Computed values

crystal; space group; functional; computed band gap [eV]
Cd₄SbP₃; P2₁, #4; HSE06; 0.82
layered lithium niobite; -; DD-RSH-CAM with spin-orbit coupling; 2.52
Y₂Ni₂O₇; Fd3̄m, #227; r²SCAN; 0.81
CaTi₂Ge₂O₉; R3̄c, #167; PBEsol; 2.35
KInTe2; P3m1; r2SCAN+rVV10; 0.00
MnGeO₄; P2/c, #13; HSE06; 2.96
Zn₄GeTe₅; P3m1, #156; HSE06; 1.61
TlSrHfTaO₆; P4/nmm, #129; DD-RSH-CAM with spin-orbit coupling; 3.89